YGeBr in P-3m1 by r2SCAN+D4 -> barrier height for layer gliding 0.97 meV/Å², sliding energy barrier (higher value if there are two interlayer gaps) 0.97 meV/Å²